Simulation summary

formula & case & method & average length of the stretching bonds [Å] \\
\hline
α-cristobalite SiO2(101) with a single-silanol density of 4.9 nm⁻² & band of the O-H stretch of weakly hydrogen-bonded OH bonded to Si (the higher in wavenumber of 2 such; 2 modes per cell) at the reacting site before the step Ge-O-H* + HfCl4 → Ge-O-HfCl3* + HCl (earlier: GeCl4 binds at O-H and loses Cl as HCl, then H2O replaces the grafted group's Cl with OH, releasing HCl (three times)), 1.6 nm² surface cell & rev-vdW-DF2 & 0.976 \\